DFT (r2SCAN) predicts that a Zn atom (bonded to 4 O; 3.95 Å from the defect) at an O vacancy with one H 4.0 Å away (charge -1; as H on metal; the missing O was bonded to 2 In and 1 Ga; the metals nearest to the vacant site are Zn at 1.7 Å, In at 2.0 Å, In at 2.5 Å, Zn at 3.0 Å and Ga at 3.5 Å) in amorphous InGaZnO$_{4}$ generated with a cooling rate of 270 K/ps (remark: not checked against measurements; a learned potential made the glass; it may ionize in a larger cell; metals trap two of the electrons, and in HSE06 such forms are almost never as stable as charge +1; without the cell's charged background, about 0.2 eV higher per unit of positive charge; with the core hole its sign may differ) has an initial-state Zn 1s core-level binding energy shift relative to the Zn average in the defect-free film of 0.43 eV and a Zn 1s BE shift (initial state only, same atom, defective minus pristine) of 0.25 eV.

DFT (r2SCAN) gives a Zn atom (bonded to 5 O; 2.96 Å from the defect) at an O vacancy holding one H (charge -1; as H on metal; the missing O was bonded to 1 Ga and 2 Zn; nearest metals Zn at 1.5 Å, Ga at 1.6 Å, Zn at 1.9 Å, Ga at 3.2 Å and Zn at 3.2 Å) in amorphous oxide of Ga and Zn in the atomic ratio 1:2 (remark: not checked against measurements; a learned potential made the glass; metals trap two of the electrons, and in HSE06 such forms are almost never as stable as charge +1; without the cell's charged background, about 0.2 eV higher per unit of positive charge; with the core hole its sign may differ) an initial-state Zn 1s core-level binding energy shift relative to the Zn average in the defect-free film of -0.11 eV and a Zn 1s BE shift (initial state only, same atom, defective minus pristine) of 0.01 eV.

DFT (r2SCAN) predicts that a Zn atom (bonded to 4 O; to 5 O without the defect; 3.80 Å from the defect) at an O vacancy with one H 2.4 Å away (charge -1; as H on metal; the missing O was bonded to 2 In, 1 Ga and 1 Zn; the metals nearest to the vacant site are In at 1.7 Å, Ga at 1.9 Å, Zn at 2.3 Å, In at 2.6 Å and Zn at 3.4 Å) in amorphous In-Ga-Zn-O (In:Ga:Zn = 1:3:6) (remark: not checked against measurements; a learned potential made the glass; it may ionize in a larger cell; metals trap two of the electrons, and in HSE06 such forms are almost never as stable as charge +1; without the cell's charged background, about 0.2 eV higher per unit of positive charge; with the core hole its sign may differ) has an initial-state Zn 1s core-level binding energy shift relative to the Zn average in the defect-free film of -0.54 eV and a Zn 1s BE shift (initial state only, same atom, defective minus pristine) of -0.13 eV.

DFT (r2SCAN) gives a Zn atom (bonded to 4 O and 1 H; to 4 O without the defect; 1.85 Å from the defect) at an O vacancy holding two H (charge 0; as two H on metals; the missing O was bonded to 1 Ga and 2 Zn; nearest metals Ga at 1.9 Å, Zn at 1.9 Å, Zn at 2.1 Å, Zn at 3.1 Å and Ga at 3.3 Å) in amorphous In-Ga-Zn-O (In:Ga:Zn = 1:1:2) (remark: not checked against measurements; a learned potential made the glass; with the core hole its sign may differ) an initial-state Zn 1s core-level binding energy shift relative to the Zn average in the defect-free film of -0.12 eV and a Zn 1s BE shift (initial state only, same atom, defective minus pristine) of -0.08 eV.

DFT (r2SCAN) gives a Zn atom (bonded to 5 O; to 4 O without the defect; 3.13 Å from the defect) at an O vacancy (charge 0; the missing O was bonded to 2 In and 2 Zn; nearest metals In at 1.4 Å, Zn at 1.7 Å, In at 2.6 Å, Zn at 2.7 Å and Zn at 3.0 Å) in amorphous oxide of In and Zn in the atomic ratio 1:1 (remark: not checked against measurements; a learned potential made the glass; it may ionize in a larger cell; with the core hole its sign may differ) an initial-state Zn 1s core-level binding energy shift relative to the Zn average in the defect-free film of 0.18 eV and a Zn 1s BE shift (initial state only, same atom, defective minus pristine) of 0.07 eV.

DFT (r2SCAN) predicts that a Zn atom (bonded to 4 O; 3.38 Å from the defect) at an O vacancy with two H 3.4 and 5.8 Å away (charge +2; as one H on metal and a hydroxyl; the missing O was bonded to 2 Ga and 1 Zn; the metals nearest to the vacant site are Ga at 1.7 Å, Ga at 2.0 Å, Zn at 2.2 Å, Ga at 3.3 Å and Zn at 3.4 Å) in amorphous oxide of Ga and Zn in the atomic ratio 2:1 (remark: not checked against measurements; a learned potential made the glass; includes a lasting rearrangement of the glass; without the cell's charged background, about 0.2 eV higher per unit of positive charge; with the core hole its sign may differ) has an initial-state Zn 1s core-level binding energy shift relative to the Zn average in the defect-free film of -0.26 eV and a Zn 1s BE shift (initial state only, same atom, defective minus pristine) of -0.02 eV.

DFT (r2SCAN) predicts that a Zn atom (bonded to 4 O; 3.48 Å from the defect) at interstitial H (charge +1; as a hydroxyl; nearest metals Zn at 2.5 Å, Zn at 2.5 Å, Ga at 2.7 Å, Zn at 2.9 Å and Zn at 3.3 Å) in amorphous oxide of Ga and Zn in the atomic ratio 1:5 (remark: not checked against measurements; a learned potential made the glass; without the cell's charged background, about 0.2 eV higher per unit of positive charge; with the core hole its sign may differ) has an initial-state Zn 1s core-level binding energy shift relative to the Zn average in the defect-free film of -0.32 eV and a Zn 1s BE shift (initial state only, same atom, defective minus pristine) of 0.04 eV.

DFT (r2SCAN) predicts that a Zn atom (neighbours O at 1.97, 2.00 and 2.03 Å; H at 1.64 Å; nearest metal Zn at 2.97 Å; 1.64 Å from the defect) at interstitial H (charge -1; as H on metal; nearest metals Zn at 1.6 Å, Zn at 1.8 Å, Zn at 2.9 Å, In at 2.9 Å and In at 3.1 Å) in amorphous oxide of In and Zn in the atomic ratio 2:1 (remark: not checked against measurements; a learned potential made the glass; usually not the lowest form at this charge; without the cell's charged background, about 0.2 eV higher per unit of positive charge; with the core hole its sign may differ) has an initial-state Zn 1s core-level binding energy shift relative to the Zn average in the defect-free film of 0.55 eV and a Zn 1s BE shift (initial state only, same atom, defective minus pristine) of 0.02 eV.

DFT (r2SCAN) predicts that a Zn atom (bonded to 4 O; 3.40 Å from the defect) at an O vacancy (charge 0; the missing O was bonded to 2 In and 1 Ga; nearest metals In at 1.5 Å, In at 2.0 Å, Ga at 2.1 Å, Ga at 3.2 Å and Zn at 3.4 Å) in amorphous In-Ga-Zn oxide (In:Ga:Zn = 2:1:2) (remark: not checked against measurements; a learned potential made the glass; with the core hole its sign may differ) has an initial-state Zn 1s core-level binding energy shift relative to the Zn average in the defect-free film of -0.01 eV and a Zn 1s BE shift (initial state only, same atom, defective minus pristine) of 0.31 eV.

DFT (r2SCAN) predicts that a Zn atom (bonded to 4 O; 2.83 Å from the defect) at an O vacancy (charge 0; the missing O was bonded to 1 In and 3 Zn; nearest metals Zn at 1.6 Å, In at 1.6 Å, Zn at 2.2 Å, Zn at 2.8 Å and In at 3.3 Å) in amorphous oxide of In and Zn in the atomic ratio 1:2 (remark: not checked against measurements; a learned potential made the glass; it may ionize in a larger cell; with the core hole its sign may differ) has an initial-state Zn 1s core-level binding energy shift relative to the Zn average in the defect-free film of 0.05 eV and a Zn 1s BE shift (initial state only, same atom, defective minus pristine) of 0.03 eV.

DFT (r2SCAN) gives a Zn atom (with a share of the trapped electrons; neighbours O at 1.90, 1.94 and 2.04 Å; nearest metal In at 2.53 Å; 2.26 Å from the defect) at interstitial H (charge -1; as a hydroxyl; nearest metals Zn at 2.3 Å, Zn at 2.4 Å, Zn at 2.5 Å, In at 2.5 Å and Zn at 2.8 Å) in amorphous In-Ga-Zn-O (In:Ga:Zn = 5:1:6) (remark: not checked against measurements; a learned potential made the glass; it may ionize in a larger cell; metals trap two of the electrons, and in HSE06 such forms are almost never as stable as charge +1; without the cell's charged background, about 0.2 eV higher per unit of positive charge; with the core hole its sign may differ) an initial-state Zn 1s core-level binding energy shift relative to the Zn average in the defect-free film of 0.59 eV and a Zn 1s BE shift (initial state only, same atom, defective minus pristine) of 0.63 eV.

DFT (r2SCAN) predicts that a Zn atom (bonded to 4 O; 3.48 Å from the defect) at interstitial H (charge -1; as H on metal; nearest metals Zn at 1.8 Å, Ga at 1.8 Å, Zn at 2.2 Å, Zn at 2.5 Å and Zn at 2.7 Å) in amorphous In-Ga-Zn-O (In:Ga:Zn = 1:1:4) (remark: not checked against measurements; a learned potential made the glass; usually not the lowest form at this charge; without the cell's charged background, about 0.2 eV higher per unit of positive charge; with the core hole its sign may differ) has an initial-state Zn 1s core-level binding energy shift relative to the Zn average in the defect-free film of 0.13 eV and a Zn 1s BE shift (initial state only, same atom, defective minus pristine) of 0.10 eV.

DFT (r2SCAN) gives a Zn atom (bonded to 4 O; 2.77 Å from the defect) at an O vacancy with one H 3.9 Å away (charge -1; as H on metal; the missing O was bonded to 1 Ga and 3 Zn; the metals nearest to the vacant site are Ga at 1.6 Å, Zn at 1.6 Å, Ga at 2.0 Å, Ga at 3.2 Å and Ga at 3.3 Å) in amorphous In-Ga-Zn-O (In:Ga:Zn = 1:3:2) (remark: not checked against measurements; a learned potential made the glass; it may ionize in a larger cell; metals trap two of the electrons, and in HSE06 such forms are almost never as stable as charge +1; without the cell's charged background, about 0.2 eV higher per unit of positive charge; with the core hole its sign may differ) an initial-state Zn 1s core-level binding energy shift relative to the Zn average in the defect-free film of 0.56 eV and a Zn 1s BE shift (initial state only, same atom, defective minus pristine) of 0.02 eV.

DFT (r2SCAN) gives a Zn atom (bonded to 3 O and 1 H; to 5 O without the defect; 1.70 Å from the defect) at an O vacancy with one H 2.5 Å away (charge -1; as H on metal; the missing O was bonded to 1 In and 3 Zn; the metals nearest to the vacant site are Zn at 1.5 Å, Zn at 1.7 Å, In at 2.1 Å, Zn at 2.1 Å and Zn at 3.1 Å) in amorphous oxide of In and Zn in the atomic ratio 1:3 (remark: not checked against measurements; a learned potential made the glass; it may ionize in a larger cell; metals trap two of the electrons, and in HSE06 such forms are almost never as stable as charge +1; without the cell's charged background, about 0.2 eV higher per unit of positive charge; with the core hole its sign may differ) an initial-state Zn 1s core-level binding energy shift relative to the Zn average in the defect-free film of 0.50 eV and a Zn 1s BE shift (initial state only, same atom, defective minus pristine) of 0.14 eV.

DFT (r2SCAN) predicts that a Zn atom (bonded to 4 O and 1 H; to 4 O without the defect; 1.86 Å from the defect) at interstitial H (charge -1; as H on metal; nearest metals Zn at 1.7 Å, Zn at 1.9 Å, Zn at 2.5 Å, Zn at 2.8 Å and Zn at 3.1 Å) in amorphous In-Ga-Zn-O (In:Ga:Zn = 2:1:3) (remark: not checked against measurements; a learned potential made the glass; usually not the lowest form at this charge; includes a lasting rearrangement of the glass; without the cell's charged background, about 0.2 eV higher per unit of positive charge; with the core hole its sign may differ) has an initial-state Zn 1s core-level binding energy shift relative to the Zn average in the defect-free film of -0.02 eV and a Zn 1s BE shift (initial state only, same atom, defective minus pristine) of -0.22 eV.

DFT (r2SCAN) predicts that a Zn atom (bonded to 3 O; 3.77 Å from the defect) at an O vacancy holding one H (charge +1; as H on metal; the missing O was bonded to 4 Zn; nearest metals Zn at 1.9 Å, Zn at 2.0 Å, Zn at 2.1 Å, Zn at 2.1 Å and Zn at 3.5 Å) in amorphous oxide of In and Zn in the atomic ratio 1:5 (remark: not checked against measurements; a learned potential made the glass; without the cell's charged background, about 0.2 eV higher per unit of positive charge; with the core hole its sign may differ) has an initial-state Zn 1s core-level binding energy shift relative to the Zn average in the defect-free film of 1.14 eV and a Zn 1s BE shift (initial state only, same atom, defective minus pristine) of 0.07 eV.